Computed values

Task: estimate the DFT (PBEsol) result for monoclinic AlAs₅Ga₇N₃ (Cm, monoclinic).
Answer: theoretical density 5.388 g/cm^3, ⟨d_NN⟩ 2.128 Å, a 12.30 Å, cell parameter along the b axis 3.678 Å, c 12.90 Å and interaxial angle β in the conventional cell 100.3 °

Q: What does DFT (PBE) give for tetragonal HfGeO₄ (hafnium germanate) (P4/mmm, tetragonal)?
A: The theoretical density is 8.477 g/cm^3, the ⟨d_NN⟩ is 2.141 Å, the a is 3.521 Å, the c is 4.980 Å and the average Ge-site bond length (8 nearest neighbors) is 2.133 Å.